Relaxed structures from a DFT study of the aqueous cleavage of the Sn-O bond of Sn(CH3)(OH)2-OSn(OH)2CH3 (a cluster model of a tin-oxo resist) by acid hydrolysis with H3O⁺; 3 further explicit waters, hydrolysis

They can include metastable forms and fragments. Learned potentials proposed many of the starting structures.

The products' complex (2 C, 19 H, 9 O and 2 Sn atoms, charge +1, singlet), relaxed in B3LYP-D4 in a continuum of water:
32
pbc="F F F"
C -0.774 -4.341 0.055
Sn -0.307 -2.269 -0.004
O 0.685 -1.364 1.51
O 1.45 -2.008 -1.069
O -1.237 -1.028 -1.3
Sn 1.017 1.983 -0.604
C 2.391 3.575 -0.845
O 2.444 0.312 -0.858
O -0.067 1.267 -2.101
O -2.224 -1.761 1.27
O -0.687 3.537 -0.162
O -2.248 0.894 1.413
O 0.403 1.301 1.17
H -0.841 -4.642 1.109
H -1.739 -4.483 -0.45
H 0.024 -4.891 -0.46
H 0.215 -1.484 2.351
H 3.147 0.262 -0.189
H 1.994 4.248 -1.616
H 2.473 4.093 0.119
H 3.356 3.151 -1.149
H 2.04 -0.644 -0.947
H -0.51 0.422 -1.82
H -2.237 -2.17 2.15
H -2.176 -0.906 -1.092
H -2.287 -0.768 1.414
H -0.945 4.082 -0.924
H -1.509 3.121 0.154
H -1.279 1.114 1.345
H 1.355 -2.234 -2.008
H 0.62 0.338 1.291
H -2.546 1.292 2.244

The reactants' complex (2 C, 19 H, 9 O and 2 Sn atoms, charge +1, singlet), relaxed in B3LYP-D4 in a continuum of water:
32
pbc="F F F"
C -2.647 -2.251 1.721
Sn -0.858 -1.454 0.896
O 0.974 -1.857 1.66
O -0.851 0.118 2.652
O -0.875 0.227 -0.165
Sn 0.19 0.896 -1.681
C -0.616 1.977 -3.316
O 0.172 -1.129 -2.653
O 0.578 2.768 -0.467
O 0.971 2.012 2.032
O 2.719 0.195 1.278
O -0.456 -2.684 -0.757
O 2.157 0.603 -1.372
H -3.425 -1.479 1.655
H -2.928 -3.142 1.145
H -2.45 -2.509 2.771
H 1.348 -2.633 1.211
H 2.135 -0.586 1.457
H -0.997 1.254 -4.049
H -1.422 2.614 -2.932
H 0.193 2.584 -3.744
H -0.624 -0.262 3.517
H -0.133 3.429 -0.53
H 1.729 1.378 1.838
H 0.702 2.577 0.513
H 1.293 2.644 2.692
H 2.6 0.348 0.308
H -0.201 0.858 2.5
H -0.111 -1.843 -1.953
H -1.194 -3.282 -0.954
H 2.47 -0.169 -1.872
H -0.443 -1.202 -3.402
